Computed values

r2SCAN molecular dynamics predicts that one impact of a neutral 5 eV F atom on substrate-free graphene (incident along the normal, aimed at a point 0.1 Å from the highest C atom, on a line that passes 0.10 Å from C at the top and 1.36 Å from C at the top, slab at 0 K) (remark: not checked against measurements; the total energy wasn't well conserved; one trajectory, not a mean) has an energy along the normal that the reflected F lacks to escape of 0.37 eV and a lateral kinetic energy of the reflected F (as it comes clear) of 0 eV.